DFT results

Calculations on neutral H at an interstitial site in Ge$_7$S$_3$Se$_4$ (Cm, monoclinic) (supercell size: 42 atoms, reference: pure elements) with optB88-vdW (remark: doubtful: it includes the strain energy of another functional's geometry) yield a formation enthalpy of 1.77 eV. With r2SCAN, we obtain for HfMo$_2$Si$_8$W (Cmmm, orthorhombic) a lattice constant a of 6.494 Å, a b-axis lattice constant of 16.02 Å and a cell length c of 3.227 Å.